Computed values

When Ni5Pd4 (Immm, orthorhombic) is calculated with r2SCAN, the formation energy from the elements is 0.02 eV per atom. We ran r²SCAN+rVV10 on Pt7Au3Se20 (C2/m, monoclinic) and found that its formation energy from the elements is -0.28 eV per atom. We ran r²SCAN+rVV10 on La2Pa (I4/mmm, tetragonal) and found that its formation energy from the elements is 0.14 eV per atom. We ran r²SCAN+rVV10 on HgCdSnGeAs4 (I-4, tetragonal) and found that its formation energy from the elements is -0.04 eV per atom. We ran r2SCAN on Ga3AlN4 (I-42m) and found that its formation energy from the elements is -0.89 eV per atom. When KRh14Te2 (P4/mmm, tetragonal) is calculated with r²SCAN+rVV10, the formation energy from the elements is -0.12 eV per atom. When KCuPtS3 (Cmcm) is calculated with r2SCAN, the formation energy from the elements is -0.60 eV per atom. When PdTe3 (P2/m, monoclinic) is calculated with r²SCAN+rVV10, the formation energy from the elements is -0.24 eV per atom.